DFT results

| Formula | Symmetry | Case | Method | Remark | Vacuum work function [eV] |
|---|---|---|---|---|---|
| TaIr2Cu (100) surface | No. 139 | 4.0 Å film | rev-vdW-DF2 | - | 5.4 |
| In3Ga2Te5 | I4/mmm | (110) surface, 9.1 Å film | LDA | - | 5.0 |
| CoAuAgSn2 (11-20) surface | No. 156 | 6.5 Å film | PBEsol | doubtful: the cells may differ in a second way, such as a distortion that only some of them made, so their differences needn't come from the stated change | 4.5 |
| ScZnIn (11-20) surface | No. 186 | 4.5 Å film | r2SCAN | - | 4.1 |
| Sc4RuPd3 (110) surface | No. 123 | 9.1 Å film | HSE06 | - | 3.8 |
| Y3NiAl3Ge2 (10-10) surface | No. 189 | 17.9 Å film | r2SCAN | - | 3.0 |
| Hf2NbVN4 (010) surface | No. 8 | 7.8 Å film | HSE06 | - | 3.5 |
| W2Fe3Si (10-10) surface | No. 194 | 4.1 Å film | r2SCAN | doubtful | 4.6 |
| Ta2CrS5Se | No. 8 | freestanding sheet, 1 layer | HSE06+D3(BJ) | doubtful | 5.8 |
| ThOsSi3 (100) surface | No. 107 | 6.3 Å film | MS-PBEl | - | 4.0 |
| Rh2Ga2Ge | P-3m1 | (10-10) surface, 14.3 Å film | AM05 | - | 4.3 |
| MgAgCu2 (100) surface | No. 119 | 7.7 Å film | r²SCAN+D4 | - | 4.0 |
| Ru2Si | C2/m | (001) surface, 21.7 Å film | r²SCAN+rVV10 | - | 4.7 |
| Sc2NiAl (110) surface | No. 123 | 4.5 Å film | r2SCAN | - | 3.5 |
| NiCu5 | P-3m1 | (10-10) surface, 4.3 Å film | r2SCAN | - | 4.6 |
| Ca2Zn2SiGe (11-20) surface | No. 187 | 6.3 Å film | LDA | - | 4.3 |
| ordered Zr0.5Ti0.5As (11-20) surface | No. 160 | 3.7 Å film | PBEsol | - | 4.4 |
| WInO4 | P21/c | (001) surface, 8.0 Å film | MS1 | - | 6.1 |
| Ti4AgZn (110) surface | No. 123 | 6.2 Å film | PBEsol | - | 4.2 |
| Ir2O2F3 | - | slab model of the (001) surface, about 11 Å thick (on the ordered crystal's own axes) | HSE03 | doubtful: this k-mesh is coarse for a metal | 6.4 |
| Hf2Si | I4/mcm | (100) surface, 9.8 Å film | HISS | - | 2.8 |
| Pd5AgZn4 (110) surface | No. 123 | 8.2 Å film | r2SCAN | - | 4.5 |
| NiGeP3 | Cc | (010) surface, 10.6 Å film | PBEsol | - | 4.6 |
| Ti8Ir2Ga (110) surface | No. 12 | 12.3 Å film | r2SCAN | - | 3.4 |